Calculated properties

| Formula | Symmetry | Functional | Bulk modulus B$_{0}$ [GPa] |
|---|---|---|---|
| orthorhombic ZnGaSnBi$_{3}$ | Imm2 | r2SCAN meta-GGA | 41 |
| triclinic Ti$_{3}$VMo$_{4}$Pd$_{4}$ | P$\bar{1}$ | DFT (PBEsol) | 208 |
| cubic Ag$_{2}$CaGe | Fm$\bar{3}$m | HSE06 hybrid DFT | 60 |
| trigonal Sr$_{2}$MgS$_{3}$ | P$\bar{3}$m1 | r2SCAN meta-GGA | 59 |
| tetragonal KNa$_{2}$VO$_{4}$ | I$\bar{4}$2m | PET-MAD-S 1.6 (machine-learned potential) | 46 |
| tetragonal BAl$_{4}$As$_{4}$Sb | I$\bar{4}$m2 | DFT (PBEsol) | 74 |
| tetragonal lithium aluminum disulfide | I$\bar{4}$2d | DFT (PBEsol) | 48 |
| monoclinic Pt$_{3}$Ag$_{2}$Cu$_{2}$ | C2/m | EAM (force field) | 192 |